DFT results

| formula | symmetry | case | functional | remark | result |
|---|---|---|---|---|---|
| L12 AuPd3 | Pm-3m, no. 221 | (110) biaxial strain, ε∥ = +2%, ε⊥ = 0 | DFT (r2SCAN) | doubtful | mean Fermi velocity 2.595 10⁵ m/s |
| Pb3Si | P3m1, no. 156 | - | DFT (r2SCAN) | doubtful | mean Fermi velocity 4.175 10⁵ m/s |
| Al2CoRu | Fm-3m, no. 225 | - | DFT (PBE) | - | mean Fermi velocity 4.710 10⁵ m/s |
| NTa | P63mc, no. 186 | - | DFT (PBEsol) | doubtful | mean Fermi velocity 3.214 10⁵ m/s |
| FeCoAgPb | F-43m | - | DFT (PBE) | - | mean Fermi velocity 2.965 10⁵ m/s; largest spin moment on one atom 2.942 μB |
| NV | P-6m2, no. 187 | using the NbN cell parameters | PW91 | - | mean Fermi velocity 1.976 10⁵ m/s |
| SnSbBr | P3m1 | - | DFT (LDA) | - | mean Fermi velocity 4.336 10⁵ m/s |
| TaAl2 | Fm-3m | on the lattice of MoAl2 | DFT (PBE) | - | mean Fermi velocity 3.978 10⁵ m/s |
| Ga3Li | Pm-3m, no. 221 | - | r²SCAN+D3(BJ)-ATM | doubtful | mean Fermi velocity 13.96 10⁵ m/s |
| PW | Fm-3m, no. 225 | under 2.5 GPa pressure | LDA (VWN) | doubtful | mean Fermi velocity 5.192 10⁵ m/s |
| ZnCu2 | I4/mmm | on the lattice of MgCu2 | DFT (PBE) | doubtful | mean Fermi velocity 11.31 10⁵ m/s |
| 1T-Se2Ti | P-3m1, no. 164 | - | PBE+D3(BJ) | doubtful | mean Fermi velocity 4.187 10⁵ m/s |
| FeCoCu | P3m1 | on the lattice of FeCoPt | DFT (PBEsol) | - | mean Fermi velocity 2.167 10⁵ m/s |
| LiErSe2 | R-3m | - | DFT (PBE) | - | mean Fermi velocity 0.346 10⁵ m/s; largest spin moment on one atom 2.653 μB |
| BaPb | Cmcm, no. 63 | - | DFT (PBEsol) | doubtful | mean Fermi velocity 3.628 10⁵ m/s |
| NaCl-type AsSn | - | [110], [001] shear strain component = +2.4% | DFT (PBE) | - | mean Fermi velocity 13.87 10⁵ m/s |
| CaHgSn2 | P4/mmm, no. 123 | - | DFT (PBEsol) | doubtful | mean Fermi velocity 6.650 10⁵ m/s |
| Co3Fe | P-3m1, no. 164 | using the Co3Al cell parameters | DFT (PBE) | - | mean Fermi velocity 2.278 10⁵ m/s; spin polarisation near the Fermi level -73.40 %; largest spin moment on one atom 2.531 μB; Drude plasma energy (mean over directions) 5.355 eV; Drude plasma energy (in the basal plane) 5.559 eV; Drude plasma energy (along c) 4.922 eV |
| hcp In | - | - | DFT (LDA) | doubtful | mean Fermi velocity 13.08 10⁵ m/s |
| CGe | P-6m2, no. 187 | - | r²SCAN+rVV10 | - | mean Fermi velocity 10.42 10⁵ m/s |
| L12 Ni3Ge | Pm-3m | - | BLYP | - | mean Fermi velocity 1.617 10⁵ m/s |
| CuPd3 | Cmmm, no. 65 | using the Ni3Cu cell parameters | WC | doubtful | mean Fermi velocity 4.601 10⁵ m/s |
| MgNi | Pm-3m, no. 221 | - | DFT (PBEsol) | doubtful | mean Fermi velocity 4.832 10⁵ m/s |
| As2PbSn | P-6m2, no. 187 | using the PbSnSb2 cell parameters | WC | - | mean Fermi velocity 5.676 10⁵ m/s |